Simulation summary

| Compound | Space group | Case | Functional | Average nearest-neighbor distance ⟨d_NN⟩ [angstrom] | Film thickness t from the outermost nuclear positions [angstrom] | Shortest interatomic distance d_min [angstrom] |
|---|---|---|---|---|---|---|
| SbPO4(010) | P21/m | 10.9 Å film | PBEsol | 1.646 | 9.526 | 1.528 |
| AlAgCu2Li4(11-20) | R-3m | 8.5 Å film | PBEsol | 2.550 | 8.134 | 2.452 |
| GeSiO4(010) | P21212 | 4.7 Å film | PBE | 1.677 | 4.013 | 1.632 |
| VTi2Zr2N5(010) | Imm2 | 4.4 Å film | PBEsol | 2.090 | 2.701 | 2.047 |
| YB6 | Pm-3m | (111) surface, 9.5 Å film | PBE | 1.799 | 7.790 | 1.610 |
| AlNi(10-10) | R-3m | 4.7 Å film | PBEsol | 2.381 | 3.960 | 2.353 |
| Cd3Mg3S3Te2Se(10-10) | P31m | 13.0 Å film | PBE | 2.527 | 11.73 | 2.383 |
| Co | Fm-3m | (110) surface, 6.2 Å film | PBE | 2.384 | 4.735 | 2.368 |